SiO2(101) (α-cristobalite, 4.9 single silanols/nm²), band of the C-C stretch of CH bonded to two C and Hf (mixed with the bend of CH bonded to two C and Hf; the higher in wavenumber of 2 such; 4 modes per cell) at the reacting site after the step O-Hf(C5H5)2Cl* + H2O → O-Hf(C5H5)2(OH)* + HCl (earlier: HfCp2Cl2 binds at O-H and loses Cl as HCl), A_cell = 1.6 nm² by r2SCAN+rVV10 (remark: such values missed their lab check in r2SCAN+rVV10; the product may have lower forms) -> intensity-weighted band centre (harmonic) 1395 1/cm, vibrational wavenumber in the harmonic approximation with hydrogen exchanged for deuterium 1368 1/cm